Computed values

Calculations on cubic Hf₃ScN₄ (space group Pm3̄m, cubic) with PET-OMat-S (machine-learned potential) yield a volume of 11.6 Å³/atom. Calculations on Janus SnSSe (space group P3m1, trigonal) with optB88-vdW yield a volume of 25.5 Å³/atom. With GGA-PBE, we obtain for ScLuAl2O6 (space group P4/mmm) a volume of 9.8 Å³/atom. With GGA-PBEsol, we obtain for tetragonal Sr₂NbWO₆ (space group P4/m, tetragonal) a volume of 12.7 Å³/atom. Calculations on rhombohedral BaZrS₂ (space group R3̄m, rhombohedral) (+2.25% uniaxial strain along [1-100]) with SevenNet-l3i5 (machine-learned potential) yield a volume of 23.7 Å³/atom. With GFN1-xTB (tight binding), we obtain for tetragonal ordered In₀.₅Al₀.₅P (space group P4̄m2, tetragonal) (-1% biaxial strain in the (001) plane) a volume of 23.6 Å³/atom. Calculations on hexagonal TaTiN₂ (space group P6̄, hexagonal) with PET-OMat-S (machine-learned potential) yield a volume of 11.1 Å³/atom. With GGA-PBEsol, we obtain for orthorhombic SnSi₂CGe₂ (space group Imm2, orthorhombic) (-1.2% biaxial strain in the (001) plane) a volume of 18.8 Å³/atom.